Simulation summary

| Formula | Symmetry | Method | Remark | Formation enthalpy [eV/atom] | experiment |
|---|---|---|---|---|---|
| MgAuCuSn | F-43m | rev-vdW-DF2 | - | -0.17 | - |
| WRuIr2 | Ama2 | HSE | doubtful: it includes the strain energy of another functional's geometry | -0.41 | - |
| Hf2TaNb5S12 | P1 | HSE | - | -1.28 | - |
| LiTlInNbTe4 | I222 | r²SCAN | - | -0.49 | - |
| Mg2CdHgZn2Te6 | P2 | GGA-PBEsol | - | -0.40 | - |
| Hf3NbTa4Ge4 | Amm2 | GGA-PBEsol | - | -0.57 | - |
| Ba2PdCu | Amm2 | r²SCAN | - | -0.30 | - |
| Cs2NaLiZn2O4 | Cm | r²SCAN | - | -1.53 | - |
| Nb6Mo4CoRu | I4/mmm | r²SCAN | - | -0.15 | - |
| CsRbAuBi | Ama2 | LDA | - | -0.43 | - |
| ordered Mg0.75Hg0.25O | C2/m | GGA-PBEsol | - | -2.04 | - |
| Zn3SeTe2 | P63mc | HSE | doubtful: it includes the strain energy of another functional's geometry | -0.67 | - |
| cesium cyanide | Pmmn | r²SCAN+D3(BJ)-ATM | - | -0.42 | CsCN (Pm-3m): formation enthalpy -27 kcal/mol (298 K) |
| MgWRu2 | P4/mmm | r²SCAN | - | -0.13 | - |
| MgSc3Ir2 | P4/mmm | OFR2 | - | -0.75 | - |
| Co2GaGe | Fm-3m | LDA | - | -0.18 | - |